Computed values

We ran DFT (r2SCAN) on the Y-Rh-Ga compound YRh₂Ga (space group No. 123) and found that its Fermi-level DOS projected onto Y 4d orbitals (per eV per Y atom) is 0.070, its Fermi-level DOS projected onto Rh 4d orbitals (per eV per Rh atom) is 0.15, its Fermi-level DOS projected onto Ga 4s orbitals (per eV per Ga atom) is 0.067 and its Fermi-level DOS projected onto Ga 4p orbitals (per eV per Ga atom) is 0.19.
We ran hybrid DFT (HSE06) on NaSrVS4 (space group P21/m) and found that its calculated minimum vertical gap between the valence and conduction bands is 2.20 eV and its calculated Eg (with SOC) is 2.12 eV.
We ran DFT (r2SCAN) on Zn2RhF8 (space group C2/m) and found that its pressure coefficient of the band gap dE_g/dP is -15.1 meV/GPa, its calculated hydrostatic deformation potential of the gap (dE_g/dlnV) is 1.16 eV, its calculated dE_g^dir/d ln V is 1.16 eV, its volume dependence of the magnetic moment, ∂ln m/∂ln V is 0.09 and its bulk modulus under hydrostatic loading is 77.1 GPa.
We ran DFT (r2SCAN) on MgTi2In4 (space group I4/mmm) and found that its Fermi-level DOS projected onto Ti 3d orbitals (per eV per Ti atom) is 0.74, its Fermi-level DOS projected onto In 5s orbitals (per eV per In atom) is 0.031 and its Fermi-level DOS projected onto In 5p orbitals (per eV per In atom) is 0.17.
We ran DFT (r2SCAN) on SrPd₂Ge₂ (strontium palladium germanide) (space group No. 139) and found that its average Sr Bader charge is 1.42 e, its average Pd Bader charge is -0.58 e and its average Ge Bader charge is -0.13 e.
When Zr₆ZnTe₂ (zirconium zinc telluride) (space group No. 189) is calculated with DFT (r2SCAN), the average Zr Bader charge is 0.86 e, the average Zn Bader charge is -1.67 e and the average Te Bader charge is -1.73 e.
We ran hybrid DFT (HSE06) on Rb3NpSb2Te6 (space group C2/m) and found that its calculated minimum vertical gap between the valence and conduction bands is 1.95 eV.
When Cu₂AuGeS₄ (space group No. 121) is calculated with DFT (r2SCAN), the Re εr at 633 nm wavelength is 7.1 and the imaginary relative permittivity (2nk) at 633 nm is 1.2.
We ran DFT (r2SCAN) on the Ag-Zn compound Ag₇Zn₃ (space group No. 12) and found that its dNN(Ag–Zn) is 2.74 Å.
When the Mo-Pd-In compound MoPd₆In (space group No. 123) is calculated with DFT (r2SCAN), the elastic constant C11 is 265 GPa, the elastic constant C12 is 146 GPa, the elastic constant C13 is 145 GPa, the elastic constant C33 is 254 GPa, the elastic constant C44 is 89.3 GPa and the elastic constant C66 is 96.5 GPa.
When the Ti-Nb-Sn compound TiNbSn₄ (space group No. 140) is calculated with DFT (r2SCAN), the compression modulus is 94 GPa.
When LiCmCl4 (space group I41/a) is calculated with DFT (r2SCAN), the ΔEf is -2.4 eV per atom.
When ordered Na₁.₅Li₀.₅Te (space group No. 115) is calculated with r²SCAN+rVV10, the ΔEf is -1.1 eV per atom.
When Ag₄PoSe (space group No. 38) is calculated with DFT (r2SCAN), the average Bader volume of Ag is 20.9 Å³, the average Bader volume of Po is 32.5 Å³ and the average Bader volume of Se is 24.3 Å³.
When CaCu3Cr2Sb2O12 (space group Pn-3) is calculated with r²SCAN+U, the compression modulus is 210 GPa.
When NaTl₂AsO₄ (space group No. 11) is calculated with DFT (r2SCAN), the average Na Bader charge is 0.89 e, the average Tl Bader charge is 0.74 e, the average As Bader charge is 2.76 e and the average O Bader charge is -1.28 e.